Formula & Method & Remark & Result \\
\hline
SrRuO3(101)/cubic BN(100) & r²SCAN+rVV10 & this method failed a lab check: work of separation & work per unit area to separate the interface into two free surfaces 3.70 J m⁻² \\
Cu(111) on Sn-ended Ti2SnC(0001) (211 MAX structure) & r²SCAN+rVV10 & - & reversible work per unit area to separate the interface into two free surfaces 2.49 J m⁻²; W_adh (upper limit 2 × metal surface energy) 2.49 J m⁻²; equilibrium contact angle 70 °; interface distance d_int 2.32 angstrom \\
As(0001)/Hf(0001) & r²SCAN+rVV10 & - & work per unit area to separate the interface into two free surfaces 1.96 J m⁻²; shortest interatomic distance across the interface 2.63 angstrom; Φ(As) − Φ(Hf) -0.30 eV \\
ZnWO4(110)/Sr3SiO(100) & r²SCAN+rVV10 & - & work per unit area to separate the interface into two free surfaces 2.13 J m⁻²; shortest interatomic distance across the interface 2.22 angstrom; interfacial dipole energy 2.15 eV \\
YCu5(0001)/InGaAs2(001) [zincblende (100)] & r²SCAN+rVV10 & this method failed a lab check: work of separation & work per unit area to separate the interface into two free surfaces 1.85 J m⁻² \\
Fd-3m Si(110) on P-4m2 Ga2AsP(100) [zincblende (110)], fit 3 & r²SCAN+rVV10 & - & reversible work per unit area to separate the interface into two free surfaces 1.97 J m⁻²; shortest interatomic distance across the interface 2.31 angstrom; dipole at the interface 0.25 eV \\
BeO(10-10)/LiI(100) & r²SCAN+rVV10 & - & work per unit area to separate the interface into two free surfaces 0.65 J m⁻²; shortest interatomic distance across the interface 2.05 angstrom; interfacial dipole energy -0.47 eV \\
TeO2(110)/Ca4P2O(101) & r²SCAN+rVV10 & - & work per unit area to separate the interface into two free surfaces 1.85 J m⁻²; shortest interatomic distance across the interface 2.20 angstrom; interfacial dipole energy 0.98 eV \\
SiGe(110)/ThOSe(001) & r²SCAN+rVV10 & - & work per unit area to separate the interface into two free surfaces 0.75 J m⁻²; shortest interatomic distance across the interface 2.42 angstrom; interfacial dipole energy 0.29 eV \\
P42/nmc ZrO2(001) on C2/c MgGeO3(110) & r²SCAN+rVV10 & - & work per unit area to separate the interface into two free surfaces 1.55 J m⁻²; shortest interatomic distance across the interface 1.96 angstrom; interfacial dipole energy 0.45 eV \\
PdSi(011)/BaMoO4(101) & r²SCAN+rVV10 & this method failed a lab check: work of separation & work per unit area to separate the interface into two free surfaces 0.73 J m⁻² \\
TaTe2(20-1)/Ru2B3(10-11) & r²SCAN+rVV10 & - & work per unit area to separate the interface into two free surfaces 1.20 J m⁻²; shortest interatomic distance across the interface 2.28 angstrom; Φ(TaTe2) − Φ(Ru2B3) -0.42 eV \\
Fd-3m HfMo2(110) on R3c BiAlO3(11-20) & r²SCAN+rVV10 & this method failed a lab check: work of separation & work per unit area to separate the interface into two free surfaces 4.22 J m⁻² \\
Cr2AlC(0001)/CoB(110) & r²SCAN+rVV10 & - & work per unit area to separate the interface into two free surfaces 5.15 J m⁻²; shortest interatomic distance across the interface 2.03 angstrom; Φ(Cr2AlC) − Φ(CoB) -0.52 eV \\
tetragonal ZrO2(001)/monoclinic Al2O3(100) & r²SCAN+rVV10 & - & work per unit area to separate the interface into two free surfaces 0.44 J m⁻²; shortest interatomic distance across the interface 2.04 angstrom; interfacial dipole energy -0.67 eV \\
Ta2N(11-2-1)/SrO2(001) & r²SCAN+rVV10 & this method failed a lab check: work of separation & work per unit area to separate the interface into two free surfaces 6.33 J m⁻² \\
AlGaN2(110) [wurtzite (10-10)]/Ba3P4(010) & r²SCAN+rVV10 & - & work per unit area to separate the interface into two free surfaces 1.13 J m⁻²; shortest interatomic distance across the interface 2.53 angstrom; interfacial dipole energy 2.05 eV \\
Tc(0001)/Bi2GeTe4(0001) & r²SCAN+rVV10 & this method failed a lab check: work of separation & work per unit area to separate the interface into two free surfaces 1.68 J m⁻² \\
Ho(10-10)/GdNbO4(010) & r²SCAN+rVV10 & this method failed a lab check: work of separation & work per unit area to separate the interface into two free surfaces 1.64 J m⁻² \\
PtSi(101)/Ag2O3(110) & r²SCAN+rVV10 & this method failed a lab check: work of separation & work per unit area to separate the interface into two free surfaces 4.83 J m⁻² \\
HfGeO4(001)/ferroelectric orthorhombic HfO2(100) & r²SCAN+rVV10 & - & work per unit area to separate the interface into two free surfaces 3.36 J m⁻²; shortest interatomic distance across the interface 2.11 angstrom; interfacial dipole energy -0.40 eV \\
ThP(100)/LaYO3(100) & r²SCAN+rVV10 & this method failed a lab check: work of separation & work per unit area to separate the interface into two free surfaces 1.49 J m⁻² \\
Ti2AlN(0001)/hexagonal Co(0001) & r²SCAN+rVV10 & - & work per unit area to separate the interface into two free surfaces 5.36 J m⁻²; shortest interatomic distance across the interface 2.39 angstrom; Φ(Ti2AlN) − Φ(Co) -0.11 eV \\
P2/c InNbO4(010) on I-42m Zr3GeO8(001) & r²SCAN+rVV10 & - & work per unit area to separate the interface into two free surfaces 2.37 J m⁻²; shortest interatomic distance across the interface 2.22 angstrom; interfacial dipole energy -0.58 eV \\
AuBr(001)/CrN(100) & r²SCAN+rVV10 & - & work per unit area to separate the interface into two free surfaces 0.44 J m⁻²; shortest interatomic distance across the interface 3.00 angstrom; interfacial dipole energy 0.14 eV \\
ScPt(110)/TiGe2(111) & r²SCAN+rVV10 & - & work per unit area to separate the interface into two free surfaces 2.19 J m⁻²; shortest interatomic distance across the interface 2.51 angstrom; Φ(ScPt) − Φ(TiGe2) -0.76 eV \\
NaBr(110)/BaZnF4(010) & r²SCAN+rVV10 & - & work per unit area to separate the interface into two free surfaces 0.50 J m⁻²; shortest interatomic distance across the interface 2.30 angstrom; interfacial dipole energy 0.72 eV \\
SrH2(001)/Cu2CdSiTe4(001) & r²SCAN+rVV10 & - & work per unit area to separate the interface into two free surfaces 1.01 J m⁻²; shortest interatomic distance across the interface 1.63 angstrom; interfacial dipole energy -1.68 eV \\
P42/nmc HfO2(101) on I-42d AgAlTe2(101) & r²SCAN+rVV10 & - & work per unit area to separate the interface into two free surfaces 0.61 J m⁻²; shortest interatomic distance across the interface 1.73 angstrom; interfacial dipole energy 0.22 eV \\
Ti(10-11)/hexagonal MoS2(0001) & r²SCAN+rVV10 & this method failed a lab check: work of separation & work per unit area to separate the interface into two free surfaces 2.64 J m⁻² \\
Ho2O2Se(0001)/CaF2(111) & r²SCAN+rVV10 & - & work per unit area to separate the interface into two free surfaces 1.77 J m⁻²; shortest interatomic distance across the interface 2.25 angstrom; interfacial dipole energy 0.17 eV \\
WB(110)–CuAu(101) interface & r²SCAN+rVV10 & - & reversible work per unit area to separate the interface into two free surfaces 2.52 J m⁻²; W_adh (upper limit 2 × metal surface energy) 2.52 J m⁻²; equilibrium contact angle 38 °; interface distance d_int 1.89 angstrom \\